Computed values

Within ωB97M-V/SMD//B3LYP-D4, the aqueous-phase F⁻ attack that cleaves the Si–N bond of the SiN_x model cluster Si(NH₂)F₂-N(SiH₃)₂ (3 further explicit waters, etchant at 1 mol/L, associative path) (remark: this method missed its lab check; probably overstates the barrier, as another protonated group would leave first; ωB97M-V's Si-N barriers are far below those from measured etch rates) is found to have a ZPE correction to the activation free energy at 25 °C of -12.4 kJ mol⁻¹, a ΔH‡_thermal (25 °C, excl. ZPE) of -2.8 kJ mol⁻¹ and a -TΔS term in the Gibbs free energy barrier at 25 °C of 6.4 kJ mol⁻¹.